Computed values

r2SCAN gives GaZr2Ge3 (No. 38) an a-axis plasma energy of 3.5 eV, a plasma frequency along the b axis of 5.0 eV and a plasma energy along the c axis of 2.9 eV.
r2SCAN gives Au2LaSi2 (No. 139) an intraband plasma frequency Ω_p of 4.9 eV, a root-mean-square Fermi velocity of 0.83 ×10⁶ m/s, a ħω_ln of 12 meV, an Allen–Dynes root-mean-square phonon frequency ω_2 of 20 meV, a λ⟨ω²⟩ of 140 meV² and a λ-weighted median phonon energy of 9.0 meV.
r2SCAN predicts that ullmannite-type PdSbSe has an intraband plasma frequency Ω_p of 2.9 eV, a root-mean-square Fermi velocity of 0.36 ×10⁶ m/s, a density of states at the Fermi level for both spins of 0.54 per eV per atom, an electron-phonon coupling parameter λ_ep of 0.43, a λ_tr of 0.42 and a phonon energy at which the cumulative transport electron-phonon coupling reaches half its total of 15 meV.
r2SCAN predicts that AlZr4C2S (No. 187) has an intraband plasma frequency Ω_p of 3.0 eV, a root-mean-square Fermi velocity of 0.50 ×10⁶ m/s, a ħω_ln of 22 meV, an Allen–Dynes root-mean-square phonon frequency ω_2 of 31 meV, a λ⟨ω²⟩ of 200 meV² and a λ-weighted median phonon energy of 22 meV.
r2SCAN predicts that Y5SiS4 (No. 87) has an a-axis plasma energy of 4.7 eV and a plasma energy along the c axis of 5.4 eV.
PBEsol + spin-orbit coupling gives Rh6Sn5B2 (P-62m) an intraband plasma frequency Ω_p of 3.3 eV, a root-mean-square Fermi velocity of 0.50 ×10⁶ m/s, a density of states at the Fermi level for both spins of 0.26 per eV per atom, an electron-phonon coupling parameter λ_ep of 0.18, a λ_tr of 0.20 and a phonon energy at which the cumulative transport electron-phonon coupling reaches half its total of 16 meV.
PBEsol + spin-orbit coupling predicts that Ta8W (I4/mmm) has an a-axis plasma energy of 6.3 eV and a plasma energy along the c axis of 8.1 eV.
r2SCAN gives CaCu5-type Pt5Nd an intraband plasma frequency Ω_p of 5.2 eV, a root-mean-square Fermi velocity of 0.55 ×10⁶ m/s, a density of states at the Fermi level for both spins of 0.64 per eV per atom, an electron-phonon coupling parameter λ_ep of 0.51, a λ_tr of 0.53 and a phonon energy at which the cumulative transport electron-phonon coupling reaches half its total of 8.7 meV.
r2SCAN gives zirconium diphosphide (No. 62) an intraband plasma frequency Ω_p of 2.3 eV, a root-mean-square Fermi velocity of 0.53 ×10⁶ m/s, a ħω_ln of 25 meV, an Allen–Dynes root-mean-square phonon frequency ω_2 of 29 meV, a λ⟨ω²⟩ of 150 meV² and a λ-weighted median phonon energy of 30 meV.
PBEsol + spin-orbit coupling gives MoHfP (No. 189) an intraband plasma frequency Ω_p of 2.4 eV, a root-mean-square Fermi velocity of 0.30 ×10⁶ m/s, a density of states at the Fermi level for both spins of 0.36 per eV per atom, an electron-phonon coupling parameter λ_ep of 0.24, a λ_tr of 0.25 and a phonon energy at which the cumulative transport electron-phonon coupling reaches half its total of 22 meV.
r2SCAN gives SnAu (No. 62) an a-axis plasma energy of 7.8 eV, a plasma frequency along the b axis of 8.0 eV and a plasma energy along the c axis of 7.7 eV.
PBEsol + spin-orbit coupling predicts that In5IrLa (No. 123) has an intraband plasma frequency Ω_p of 4.4 eV, a root-mean-square Fermi velocity of 0.71 ×10⁶ m/s, a density of states at the Fermi level for both spins of 0.35 per eV per atom, an electron-phonon coupling parameter λ_ep of 0.27, a λ_tr of 0.27 and a phonon energy at which the cumulative transport electron-phonon coupling reaches half its total of 11 meV.
r2SCAN predicts that PdGa5 (I4/mcm) has an a-axis plasma energy of 3.8 eV and a plasma energy along the c axis of 7.0 eV.
r2SCAN gives ZrTe4 (P4/mcc) an intraband plasma frequency Ω_p of 1.7 eV, a root-mean-square Fermi velocity of 0.41 ×10⁶ m/s, a ħω_ln of 10 meV, an Allen–Dynes root-mean-square phonon frequency ω_2 of 13 meV, a λ⟨ω²⟩ of 33 meV² and a λ-weighted median phonon energy of 12 meV.
r2SCAN predicts that Al2GaRhSc3Ge2 (No. 38) has an intraband plasma frequency Ω_p of 2.7 eV, a root-mean-square Fermi velocity of 0.41 ×10⁶ m/s, a ħω_ln of 22 meV, an Allen–Dynes root-mean-square phonon frequency ω_2 of 24 meV, a λ⟨ω²⟩ of 170 meV² and a λ-weighted median phonon energy of 23 meV.
r2SCAN predicts that Sc5As4S (No. 71) has an intraband plasma frequency Ω_p of 3.5 eV, a root-mean-square Fermi velocity of 0.68 ×10⁶ m/s, a density of states at the Fermi level for both spins of 0.20 per eV per atom, an electron-phonon coupling parameter λ_ep of 0.16, a λ_tr of 0.20 and a phonon energy at which the cumulative transport electron-phonon coupling reaches half its total of 28 meV.